Computed values

NbWFe4 (P63mc), (21-30) surface by PBEsol → WF 4.4 eV